{"formula": "PtRh2Ti3", "sg": "Cmmm", "xc": "r²SCAN", "remark": "metallic, and in good metals electrons carry most of the heat", "bulk-to-shear modulus ratio": 2.86, "speed of sound (longitudinal) [km s⁻¹]": 5.47, "transverse acoustic velocity [km s⁻¹]": 2.67, "average sound speed v_avg [km s⁻¹]": 3.00, "Debye characteristic temperature [K]": 363, "minimum lattice contribution to the thermal conductivity [W/mK]": 0.99}